MACE-MPA-0 (machine-learned potential) predicts that Ta11Cr (Cmmm, no. 65) (at p = 12 GPa) has a volume of 16.8 Å³ per atom.
HSE06+D3 predicts that HgO (P3221) (+1% uniaxial strain along [11-20]) has a mean electron effective mass of 1.20 electron masses.
vdW-DF-cx gives CrAl4 (I4/m, no. 87) (alternating spin-up and spin-down (110) planes) (remark: doubtful: it includes the strain energy of another functional's geometry) an energy relative to the ferromagnetic start of 15.89 meV per Cr atom.
EAM (force field) predicts that Fe8Co3Pt2Ni3 (Amm2, no. 38) has a bulk modulus of 152 GPa.
MS2 gives Sr2Sc2O5 (P4/mmm, no. 123) (constrained to the Sr2Lu2O5 lattice) a calculated band gap of 2.15 eV.
mBJ gives PbZrF6 (Cmme) a median energy of the optical transitions of 9.871 eV.
PET-MAD-S 1.6 (machine-learned potential) predicts that K2TaBr6 (Fm-3m, no. 225) ((001) in-plane biaxial strain of -0.75%) has an energy relative to the unstrained cell of 0.252 meV/atom and a mean in-plane stress, positive in tension of -0.166 GPa.
LDA gives Al6Si5 (R-3c, no. 167) (at p = 5 GPa) a calculated band gap of 0.47 eV.
SCAN+rVV10 predicts that Ba2TiSnO6 (P4/mmm) (P4/mmm order with 67% unlike pairs) has a volume of 13.3 Å³ per atom.
r²SCAN gives CuGaTi2S6 (R3, no. 146) (remark: doubtful: it includes the strain energy of another functional's geometry) a formation energy of -1.04 eV per atom.
HSE06 predicts that Ti3Si5C8 (P3m1, no. 156) ((11-20) in-plane biaxial strain of -2%) has a calculated band gap of 1.55 eV.
RPA@r2SCAN gives Ti3Ru4Sb (R-3m) a formation energy of -0.66 eV per atom.